Calculated properties

crystal	case	functional	remark	result
CH₃NH_ads → CH₂NH_ads + H_ads on silicon-terminated Mo₃Si(110)	-	r2SCAN+rVV10//rev-vdW-DF2	not checked against measurements	reaction energy with each species adsorbed separately 0.70 eV
β-Si₃N₄(0001) with mixed OH/NH termination (6.0 and 6.0 groups per nm², respectively)	reaction O-H* + Hf(MeCp)2Me2 → O-Hf(MeCp)Me2* + MeCpH (Hf(MeCp)2Me2 = dimethylbis(methylcyclopentadienyl)hafnium), surface cell area 1.50 nm²	optB88-vdW//r2SCAN+rVV10	not checked against measurements; the slab has a lower form	reaction energy with the products still adsorbed, referenced to the separated reactants -1.22 eV; reaction energy from the separated reactants to the separated products -0.59 eV; desorption energy of the gaseous by-product 0.62 eV
decomposition of surface-bound BBr₂ to surface-bound BBr and bromine adatom on Mo(321)	-	optB88-vdW//rev-vdW-DF2	not checked against measurements	reaction energy with each species adsorbed separately -1.94 eV
dissociation step *CHNH₂ → *NH₂ + *CH on the (100) facet of TiN terminated by both N and Ti	-	r2SCAN+rVV10//rev-vdW-DF2	not checked against measurements	reaction energy with each species adsorbed separately 0.10 eV
the reaction cyclo[C(CHCH3)CHCHCHCHCH]* + O* → cyclo[C(CHCH2)CHCHCHCHCH]* + OH* on Ru(0001)	-	rev-vdW-DF2	not checked against measurements	reaction energy with each species adsorbed separately 0.37 eV
amorphous HfO₂ surface with an OH density of 6.7 nm⁻²	reaction [C2H5S]* + Hf(NMe2)4 → NMe2* + [C2H5S]Hf(NMe2)3 (Hf(NMe2)4 = tetrakis(dimethylamido)hafnium) at a full inhibitor layer of ethanethiol (bound by EtSH + OH* → C2H5S* + H2O; 3.3 per nm²), less one molecule per cell,, surface cell area 1.19 nm²	optB88-vdW//r2SCAN+rVV10	not checked against measurements; one patch of a glass that a learned potential made; the separated products may be too high	reaction energy from the separated reactants to the separated products 0.30 eV
the reaction cyclo[C(CH2CH3)(O)CHCHCHCH]* → CH3CH2C(O)CHCHCHCH* on Co(0001)	-	r2SCAN+rVV10//rev-vdW-DF2	not checked against measurements	reaction energy with each species adsorbed separately 0.30 eV
clean C54-TiSi₂(001) surface	reaction BuSH → SBu* + H* (by S-H scission; BuSH = butanethiol), surface cell area 1.57 nm²	rev-vdW-DF2//r2SCAN+rVV10	not checked against measurements; the slab has a lower form	reaction energy with the products still adsorbed, referenced to the separated reactants -2.13 eV
amorphous SiO₂ surface with an OH density of 4.1 nm⁻²	reaction [C2H3O2]* + Ru(EtCp)(NC4H4) → EtCp* + [C2H3O2]Ru(NC4H4) (Ru(EtCp)(NC4H4) = (ethylcyclopentadienyl)(pyrrolyl)ruthenium) at a full inhibitor layer of acetic acid (bound by AcOH + OH* → C2H3O2* + H2O; 3.4 per nm²), less one molecule per cell,, surface cell area 1.45 nm²	optB88-vdW//r2SCAN+rVV10	not checked against measurements; one patch of a glass that a learned potential made; the slab has a lower form	reaction energy with the products still adsorbed, referenced to the separated reactants 0.94 eV; reaction energy from the separated reactants to the separated products 2.62 eV
2×1-reconstructed Si(001) with rebonded SB steps, otherwise H-terminated	reaction AsH2* + H* → AsH* + H2(g) (elimination from an adsorbed fragment; the group's H leaves with the other site's H) at two neighbouring rebonded atoms at a step's foot (Si-AsH2 and Si-H), 4.73 nm² supercell	r2SCAN+rVV10	not checked against measurements; its electronic state is in doubt; the path's product lies well above the lowest	ΔE_rxn (separated products) 2.03 eV; desorption energy of the gaseous product 0.04 eV
hydrogenated silicon-rich silicon nitride (SRN, a-SiN:H, H atomic fraction 13%) represented by Si₅₂N₅₆H₁₆	reaction Si-N + HF → Si-F + H-N of one molecule with one Si-N bond, for one 1.85 Å Si–N bond chosen for its low-energy transition state, attacked Si coordinated by 4 N, leaving N by 3 Si, Si–N–Si angles 110° and 131° to that bond	PBE0-D3(BJ) on r2SCAN+rVV10 geometries	the same calculation in r2SCAN+rVV10 missed its lab check on reaction energies; the glass is a bond-switching model; the molecule splits at another bond first	reaction energy relative to the gas-phase molecule and the pristine glass (negative = exothermic) -1.68 eV
elementary step Al(CH₃)₂Cl* → Al(CH₃)₂* + Cl* on the Al-terminated (001) surface of θ-phase CuAl₂ at a preadsorbed Cu coverage of 21.9 nm⁻²	supercell area of 1.46 nm²	rev-vdW-DF2	this method puts whole depositions too far uphill; the surface itself rearranges; the layer rearranges into a lower form than its reference; an adsorbed state may be short-lived; it may split as it lands; the layer has a lower arrangement that the search missed; the layer is metastable	reaction energy with each species adsorbed separately -0.09 eV
the reaction Hf(N(CH3)2)(NH2)* + H* → Hf(NH2)* + HN(CH3)2* on Hf/N-terminated HfN(100)	-	optB88-vdW//rev-vdW-DF2	this method puts whole depositions too far uphill; the program warned about an electronic state	reaction energy with each species adsorbed separately 1.86 eV
amorphous WO₃ with 4.1 OH/nm² (model of the native oxide on W)	reaction pyridine → C5H5N(H)* (in which the surface's O-H bond parts, with what it took from the surface in brackets), surface cell area 1.46 nm²	rev-vdW-DF2//r2SCAN+rVV10	not checked against measurements; one patch of a glass that a learned potential made	reaction energy with the products still adsorbed, referenced to the separated reactants -1.32 eV
dissociation of Al(acac)* into Al* and acac* on Ni(111)	acac: acetylacetonate	optB88-vdW//rev-vdW-DF2	this method puts whole depositions too far uphill	reaction energy with each species adsorbed separately 1.62 eV
scission of surface-bound CH₃C into surface-bound CH₃ and a carbon adatom on Rh(211)	-	rev-vdW-DF2	not checked against measurements	reaction energy with each species adsorbed separately 0.04 eV
dissociation of adsorbed NH₂ into adsorbed NH and H on Mo/N-terminated β-Mo₂N(001)	-	rev-vdW-DF2	not checked against measurements	reaction energy with each species adsorbed separately -0.28 eV
the reaction MoCl3* → MoCl2* + Cl* on Si-terminated tetragonal MoSi2(112)	-	r2SCAN+rVV10//rev-vdW-DF2	this method puts whole depositions too far uphill	reaction energy with each species adsorbed separately -0.57 eV
bare W(110) surface	reaction [C5H7O2]* + Hf(MeCp)2Me(OMe) → Me* + [C5H7O2]Hf(MeCp)2(OMe)* (Hf(MeCp)2Me(OMe) = methoxo(methyl)bis(methylcyclopentadienyl)hafnium) at a full inhibitor layer of acetylacetone (enol) (bound by Hacac → C5H7O2* + ½ H2; 2.7 per nm²), surface cell area 1.48 nm²	r2SCAN+rVV10	not checked against measurements	reaction energy with the products still adsorbed, referenced to the separated reactants 0.20 eV
C₂H₆_ads → C₂H₅_ads + H_ads on aluminum-terminated Al₃Ti(110)	-	optB88-vdW//rev-vdW-DF2	not checked against measurements	reaction energy with each species adsorbed separately 0.52 eV
H-precovered Si₀.₂₅Ge₀.₇₅(001)-(2×1), reaction site excepted	reaction Ge2H6(g) → GeH3* + GeH3* (dissociative adsorption) at the two atoms of one dimer (bare Si and bare Si), 2.51 nm² supercell	HSE06-D3(BJ)//r2SCAN+rVV10	not checked against measurements; one random arrangement of the alloy; other bonds change too; the product isn't quite the equation's	ΔE_rxn from the separated reactants to the product -1.47 eV
surface reaction CH₂C_ads → CH₂_ads + C_ads at the Si-terminated (101̄2) surface of TaSi₂	-	r2SCAN+rVV10//rev-vdW-DF2	not checked against measurements; the surface itself rearranges	reaction energy with each species adsorbed separately 0.61 eV
reaction Al(C2H5)(Cp)* → Al(C2H5)* + (Cp)* on Al-terminated Al3Ta(110)	-	r2SCAN+rVV10//rev-vdW-DF2	this method puts whole depositions too far uphill	reaction energy with each species adsorbed separately 0.17 eV
amorphous Al2O3 with 7.2 OH per nm²	reaction [C5H7O2]* + Hf(NMe2)4 → NMe2* + [C5H7O2]Hf(NMe2)3* (Hf(NMe2)4 = tetrakis(dimethylamido)hafnium) at a full inhibitor layer of acetylacetone (enol) (bound by Hacac + OH* → C5H7O2* + H2O; 3.6 per nm²), less one molecule per cell,, 1.11 nm² cell	ωB97M-V//r2SCAN+rVV10	not checked against measurements; one patch of a glass that a learned potential made; the slab has a lower form	reaction energy with the products still adsorbed, referenced to the separated reactants 0.26 eV
amorphous Si₂₈B₆P₄O₇₅ (BPSG, 3 B : 2 P : 14 Si)	reaction B-O + H2 → B-H + H-O of one molecule with one B-O bond, breaking one 1.36 Å bond picked to give a low-energy product, where the target B has 3 bonds to O and the outgoing O has 1 to B and 1 to Si, meeting at 149°	rev-vdW-DF2 on r2SCAN+rVV10 geometries	the same calculation in r2SCAN+rVV10 missed its lab check on reaction energies; the glass is a bond-switching model; other bonds change too	reaction energy relative to the gas-phase molecule and the pristine glass (negative = exothermic) 0.42 eV
a-SiCN:H with 39 at.% H (modeled as Si₃₆N₂₂C₂₈H₅₄)	reaction Si-C + H2 → Si-H + H-C of one molecule with one Si-C bond, lowest of all such bonds tested	r2SCAN on r2SCAN+rVV10 geometries	the same calculation in r2SCAN+rVV10 missed its lab check on reaction energies; the glass is a bond-switching model	reaction energy relative to the gas-phase molecule and the pristine glass (negative = exothermic) -1.06 eV
Al/Co-terminated CoAl(110): AlH₃(N(CH₃)₃)* -> AlH₃* + N(CH₃)₃*	-	rev-vdW-DF2	this method puts whole depositions too far uphill	reaction energy with each species adsorbed separately 0.28 eV
SiHN(CH₃)₂* → N(CH₃)₂* + SiH* on Si-terminated NbSi₂(101̄2)	-	rev-vdW-DF2	not checked against measurements	reaction energy with each species adsorbed separately -0.43 eV
reaction AlH(Cp)* → AlH* + (Cp)* on Al/Ni-terminated NiAl(110)	-	RPBE//rev-vdW-DF2	this method puts whole depositions too far uphill	reaction energy with each species adsorbed separately 0.82 eV
reaction IrCp(CO)* → Ir(CO)* + (Cp)* on Al/Ir-terminated IrAl(110)	-	optB88-vdW//rev-vdW-DF2	this method puts whole depositions too far uphill	reaction energy with each species adsorbed separately 0.51 eV
reaction CH₂NH* → CH₂N* + H* on Ru/Si-terminated CsCl-type RuSi(110)	-	r2SCAN+rVV10//rev-vdW-DF2	not checked against measurements	reaction energy with each species adsorbed separately -0.39 eV
the reaction CNH* → CN* + H* on Si-terminated MnP-type RhSi(011) (axes b < a < c)	-	rev-vdW-DF2	not checked against measurements	reaction energy with each species adsorbed separately 0.01 eV